Calculated properties

crystal  space group  case  functional  remark  result
C15 Co$_2$Ti  -  Fe$_{\mathrm{Co}}$ center, substituted fraction x = 1/16  DFT (r2SCAN)  -  density of states N(E) averaged over approximately E$_F$ ± 0.4 eV 1.062 states/eV per atom; degree of spin polarisation around E$_F$ -32.65 %; maximum site-projected spin moment 2.263 μB
Hf5AgSn3  P63/mcm  -  HSEsol  -  density of states N(E) averaged over approximately E$_F$ ± 0.4 eV 0.539 states/eV per atom
Au$_2$Sc$_3$Mg  No. 26  In$_{\mathrm{Mg}}$ center, substituted fraction x = 1/4  HSEsol  -  density of states N(E) averaged over approximately E$_F$ ± 0.4 eV 0.436 states/eV per atom
HgCd$_4$O$_5$  No. 12  -  hybrid DFT (HSE06)  -  density of states N(E) averaged over approximately E$_F$ ± 0.4 eV 0.146 states/eV per atom
WNbO$_5$  No. 129  -  DFT (PBEsol)  -  density of states N(E) averaged over approximately E$_F$ ± 0.4 eV 0.282 states/eV per atom
Nb$_2$ZrK$_3$O$_9$  No. 164  -  EV93  -  density of states N(E) averaged over approximately E$_F$ ± 0.4 eV 0.422 states/eV per atom
Nb$_2$TiPtS$_8$  No. 156  Hf$_{\mathrm{Nb}}$ center (site 2 of 2), substituted fraction x = 1/8  GFN1-xTB (tight binding)  -  density of states N(E) averaged over approximately E$_F$ ± 0.4 eV 0.930 states/eV per atom
Mo$_2$AsP  No. 26  -  WC  -  density of states N(E) averaged over approximately E$_F$ ± 0.4 eV 0.626 states/eV per atom
MgZnRhO4  Imma  Ir substituting for Rh, 1 in 4  optB86b-vdW  -  density of states N(E) averaged over approximately E$_F$ ± 0.4 eV 0.552 states/eV per atom; degree of spin polarisation around E$_F$ -11.40 %; total spin moment m$_s$ of the cell 1.851 μB; maximum site-projected spin moment 0.723 μB
Pd2Ag7  P-31m  In substituting for Ag (next to 10 Ag and 2 Pd), 1 in 21  r2SCAN+D3(BJ)-ATM+SOC  doubtful  density of states N(E) averaged over approximately E$_F$ ± 0.4 eV 0.370 states/eV per atom
InCu$_5$Au$_6$  No. 10  -  DFT (r2SCAN)  -  density of states N(E) averaged over approximately E$_F$ ± 0.4 eV 0.284 states/eV per atom
Ni$_3$Pt$_2$CoFe$_2$  No. 99  -  r2SCAN+rVV10  -  density of states N(E) averaged over approximately E$_F$ ± 0.4 eV 0.625 states/eV per atom; degree of spin polarisation around E$_F$ -50.56 %; maximum site-projected spin moment 3.307 μB
Heusler InCu$_2$Mn  -  Mg$_{\mathrm{Mn}}$ center, substituted fraction x = 1/8  DFT (PBEsol)  -  density of states N(E) averaged over approximately E$_F$ ± 0.4 eV 0.381 states/eV per atom; degree of spin polarisation around E$_F$ -19.94 %; maximum site-projected spin moment 3.588 μB
Co$_4$SrO$_8$  No. 166  v$_{\mathrm{Co}}^{×}$ center (site 1 of 2), supercell size: 26 atoms  DFT (PBEsol)  -  density of states N(E) averaged over approximately E$_F$ ± 0.4 eV 0.706 states/eV per atom; degree of spin polarisation around E$_F$ -55.22 %; total spin moment m$_s$ of the cell 6.999 μB; maximum site-projected spin moment 0.922 μB
Y3SnTe2  Immm  I substituting for Te, 5.56% I  DFT (r2SCAN)  -  density of states N(E) averaged over approximately E$_F$ ± 0.4 eV 0.368 states/eV per atom
NiRhFeMo  No. 119  -  DFT (PBEsol)  -  density of states N(E) averaged over approximately E$_F$ ± 0.4 eV 0.850 states/eV per atom; degree of spin polarisation around E$_F$ -18.29 %; maximum site-projected spin moment 2.210 μB